Calculated properties

## α-Al<sub>2</sub>O<sub>3</sub> (R-3c), N–Cl complex (N<sub>O</sub>–Cl<sub>O</sub>), charge +1, spin 1/2, about C1 symmetry, nucleus: Cl with 4 Al at 2.15 to 2.32 Å, part of the defect, 2.61 Å from the atom with the most spin
PBEsol on HSE06 geometries results
remark: the isotropic part lacks core polarization; in a test radical the isotropic part was over 25% off the all-electron value
isotropic hyperfine parameter A<sub>iso</sub> of chlorine-35: 30.1 MHz
axial part b of the chlorine-35 hyperfine interaction (where A∥ = a + 2b): 12.9 MHz

## 4H-SiC (P6<sub>3</sub>mc), Cl–C complex (Cl<sub>C</sub>–C<sub>Si</sub>), 4H polytype, charge +2, spin 1/2, on the hexagonal site of Si and the quasi-cubic site of C, about Cs symmetry, nucleus: Cl with 3 Si at 2.22 to 2.27 Å and 1 C at 2.53 Å, part of the defect, 2.53 Å from the atom with the most spin
HSE results
remark: the isotropic part lacks core polarization; in a test radical the isotropic part was over 25% off the all-electron value
isotropic hyperfine parameter A<sub>iso</sub> of chlorine-35: 57.5 MHz
axial part b of the chlorine-35 hyperfine interaction (where A∥ = a + 2b): 1.42 MHz